DFT results

crystal	case	theory	remark	result
amorphous In-Zn-O with In:Zn = 2:1	In atom (with a share of the trapped electrons; neighbours O at 2.14, 2.21, 2.22 and 2.32 Å; nearest metal In at 2.97 Å; 3.24 Å from the defect) at interstitial H (charge -1; as a hydroxyl; nearest metals Zn at 2.5 Å, Zn at 2.6 Å, In at 2.7 Å, In at 2.8 Å and In at 2.9 Å)	r²SCAN ΔSCF	not checked against measurements; a learned potential made the glass; metals trap two of the electrons, and in HSE06 such forms are almost never as stable as charge +1; includes a lasting rearrangement of the glass; without the cell's charged background, about 0.2 eV higher per unit of positive charge	XPS chemical shift ΔEb of the In 3d level relative to its mean in the defect-free film -0.03 eV
amorphous In-Ga-Zn oxide (In:Ga:Zn = 3:2:1)	In atom (neighbours O at 2.12, 2.14, 2.15 and 2.19 Å; H at 1.76 Å; nearest metal Ga at 3.15 Å; 1.76 Å from the defect) at interstitial H (charge -1; as H on metal; nearest metals In at 1.8 Å, Zn at 2.1 Å, Ga at 2.7 Å, Zn at 3.1 Å and Ga at 3.5 Å)	r²SCAN ΔSCF	not checked against measurements; a learned potential made the glass; usually not the lowest form at this charge; without the cell's charged background, about 0.2 eV higher per unit of positive charge	XPS chemical shift ΔEb of the In 3d level relative to its mean in the defect-free film -0.32 eV
amorphous In-Zn oxide (In:Zn = 5:1)	In atom (with a share of the trapped electrons; neighbours O at 2.07, 2.15, 2.23 and 2.62 Å; H at 2.18 Å; nearest metal In at 2.97 Å; 1.72 Å from the defect) at an O vacancy holding one H (charge -1; as H on metal; the missing O was bonded to 4 In; nearest metals In at 1.7 Å, In at 2.4 Å, In at 2.4 Å, In at 2.8 Å and Zn at 3.4 Å)	HSE06 ΔSCF on r²SCAN geometries	not checked against measurements; a learned potential made the glass; metals trap two of the electrons, and in HSE06 such forms are almost never as stable as charge +1; without the cell's charged background, about 0.2 eV higher per unit of positive charge	XPS chemical shift ΔEb of the In 3d level relative to its mean in the defect-free film -0.23 eV
amorphous In-Zn-O with In:Zn = 1:3	In atom (neighbours O at 2.05, 2.07, 2.17, 2.28, 2.35 and 2.47 Å; nearest metal Zn at 3.18 Å), defect-free, melt-quenched sample 5	HSE06 ΔSCF on r²SCAN geometries	not checked against measurements; a learned potential made the glass	XPS chemical shift ΔEb of the In 3d level relative to its mean in the defect-free film -0.02 eV
amorphous 4:1:1 indium-gallium-zinc oxide	In atom (with a share of the trapped electrons; neighbours O at 2.11, 2.16, 2.36, 2.38 and 2.50 Å; nearest metal In at 2.90 Å; 2.1 Å from the defect) at an O vacancy (charge 0; the missing O was bonded to 3 In; nearest metals In at 1.7 Å, In at 2.1 Å, In at 2.5 Å, In at 3.1 Å and In at 3.1 Å)	HSE06 ΔSCF on r²SCAN geometries	not checked against measurements; a learned potential made the glass; it may ionize in a larger cell	XPS chemical shift ΔEb of the In 3d level relative to its mean in the defect-free film -0.32 eV
amorphous 2:1:3 indium-gallium-zinc oxide	In atom (neighbours O at 2.08, 2.21, 2.24 and 2.27 Å; H at 1.79 Å; nearest metal In at 3.31 Å; 1.79 Å from the defect) at an O vacancy holding one H (charge +1; as H on metal; the missing O was bonded to 3 In and 1 Zn; nearest metals In at 2.0 Å, Zn at 2.3 Å, In at 2.4 Å, In at 2.5 Å and Zn at 2.8 Å)	r²SCAN ΔSCF	not checked against measurements; a learned potential made the glass; without the cell's charged background, about 0.2 eV higher per unit of positive charge	XPS chemical shift ΔEb of the In 3d level relative to its mean in the defect-free film 0.38 eV
Al2O3 on the In-terminated InP(001) surface	In atom (bonded to 2 O at 2.09 to 2.25 Å and 2 P at 2.52 to 2.60 Å; 0.0 Å from the defect's centre; 0.6 Å into the InP from the interface) at an In dangling bond (backed by two P and one O) (charge +1; 0.6 Å into the InP from the interface) in a stack	r²SCAN ΔSCF on HSE06 geometries	atoms' shifts narrowly missed their lab check; one small model of the interface; the defect has rebonded away from its first site	defect-induced shift in the In 3d binding energy of the same atom 0.94 eV
CuAu-I ordered InGaAs2	silver substitutional on gallium, In and Ga in alternate (001) planes (the real alloy is mostly random), charge -2, atom: In with 4 As at 2.58 to 2.64 Å, 4.2 Å from the defect	HSE06 ΔSCF on r²SCAN geometries	such values missed their lab check, which had only other elements; one k-point can split like atoms by about 0.3 eV	In 3d core-electron binding energy shift (ΔCEBE) relative to the pristine lattice -0.52 eV
a-Al2O3/a-InGaZnO4 stack	In atom (bonded to 5 O at 2.11 to 2.38 Å; 4.4 Å from the defect's centre; 0.7 Å into the amorphous Al2O3 from the interface) at an O vacancy with added H (charge +3; 3.4 Å into the amorphous Al2O3 from the interface) in a stack	HSE06 ΔSCF	atoms' shifts narrowly missed their lab check; one small model of the interface; includes a wider rearrangement of the stack; atoms move off their sites; the passivant doesn't stay bonded at the defect	defect-induced shift in the In 3d binding energy of the same atom 0.78 eV
amorphous 10:1:1 indium-gallium-zinc oxide	In atom (neighbours O at 2.07, 2.10, 2.25, 2.25, 2.26 and 2.39 Å; nearest metal Zn at 3.14 Å), defect-free, melt-quenched sample 7	LAK ΔSCF on r²SCAN geometries	not checked against measurements; a learned potential made the glass	XPS chemical shift ΔEb of the In 3d level relative to its mean in the defect-free film 0.14 eV
amorphous 4:2:3 indium-gallium-zinc oxide	In atom (with a share of the trapped electrons; neighbours O at 2.14, 2.22, 2.27 and 2.36 Å; nearest metal In at 2.84 Å; 1.84 Å from the defect) at an O vacancy holding one H (charge -1; as H on metal; the missing O was bonded to 2 In and 1 Ga; nearest metals In at 1.8 Å, In at 1.8 Å, Ga at 2.1 Å, In at 3.1 Å and Ga at 3.2 Å)	HSE06 ΔSCF on r²SCAN geometries	not checked against measurements; a learned potential made the glass; it may ionize in a larger cell; metals trap two of the electrons, and in HSE06 such forms are almost never as stable as charge +1; without the cell's charged background, about 0.2 eV higher per unit of positive charge	XPS chemical shift ΔEb of the In 3d level relative to its mean in the defect-free film -0.17 eV
amorphous 2:3:1 indium-gallium-zinc oxide	In atom (neighbours O at 2.08, 2.09, 2.11, 2.16 and 2.29 Å; nearest metal Ga at 3.00 Å; 2.31 Å from the defect) at an O vacancy (charge +2; the missing O was bonded to 2 In and 2 Ga; nearest metals Ga at 2.1 Å, In at 2.3 Å, Ga at 2.4 Å, In at 2.7 Å and Ga at 3.3 Å)	LAK ΔSCF on r²SCAN geometries	not checked against measurements; a learned potential made the glass; without the cell's charged background, about 0.2 eV higher per unit of positive charge	XPS chemical shift ΔEb of the In 3d level relative to its mean in the defect-free film 0.50 eV
amorphous In-Ga oxide (In:Ga = 1:2)	In atom (with a share of the trapped electrons; neighbours O at 2.11, 2.23, 2.27 and 2.30 Å; nearest metal In at 2.82 Å; 4.13 Å from the defect) at interstitial H (charge -1; as a hydroxyl; nearest metals Ga at 2.5 Å, Ga at 2.6 Å, In at 2.7 Å, In at 3.2 Å and Ga at 3.2 Å)	r²SCAN ΔSCF	not checked against measurements; a learned potential made the glass; metals trap two of the electrons, and in HSE06 such forms are almost never as stable as charge +1; without the cell's charged background, about 0.2 eV higher per unit of positive charge	XPS chemical shift ΔEb of the In 3d level relative to its mean in the defect-free film -0.38 eV
amorphous In-Zn oxide (In:Zn = 1:5)	In atom (with a share of the trapped electrons; neighbours O at 2.16, 2.17 and 2.21 Å; nearest metal Zn at 2.77 Å; 1.7 Å from the defect) at an O vacancy (charge 0; the missing O was bonded to 2 In and 2 Zn; nearest metals In at 1.7 Å, Zn at 1.9 Å, Zn at 2.1 Å, In at 2.9 Å and Zn at 3.2 Å)	HSE06 ΔSCF on r²SCAN geometries	not checked against measurements; a learned potential made the glass; it may ionize in a larger cell	XPS chemical shift ΔEb of the In 3d level relative to its mean in the defect-free film -0.37 eV
a-HfO2/a-InGaZnO4 stack	In atom (bonded to 3 O at 2.11 to 2.25 Å and 1 Ga at 2.64 Å; 3.3 Å from the defect's centre; 6.2 Å into the amorphous InGaZnO4 from the other interface) at an O vacancy with added 2 H (charge +2; 5.1 Å into the amorphous InGaZnO4 from the interface) in a stack	PBEsol ΔSCF on HSE06 geometries	atoms' shifts narrowly missed their lab check; one small model of the interface; includes a wider rearrangement of the stack; the passivant doesn't stay bonded at the defect	defect-induced shift in the In 3d binding energy of the same atom 0.39 eV; In 3d core-level shift in the initial-state approximation, with respect to the same atom in the absence of the defect 0.71 eV; final-state (screening) contribution to the In 3d binding energy shift relative to the same atom in the defect-free structure -0.32 eV
amorphous 3:1:2 indium-gallium-zinc oxide	In atom (with a share of the trapped electrons; neighbours O at 2.17, 2.26, 2.30 and 2.36 Å; nearest metal Zn at 2.75 Å; 2.96 Å from the defect) at interstitial H (charge -1; as a hydroxyl; nearest metals In at 2.5 Å, In at 2.6 Å, Zn at 2.6 Å, Zn at 2.7 Å and Zn at 2.7 Å)	HSE06 ΔSCF on r²SCAN geometries	not checked against measurements; a learned potential made the glass; metals trap two of the electrons, and in HSE06 such forms are almost never as stable as charge +1; includes a lasting rearrangement of the glass; without the cell's charged background, about 0.2 eV higher per unit of positive charge	XPS chemical shift ΔEb of the In 3d level relative to its mean in the defect-free film -0.37 eV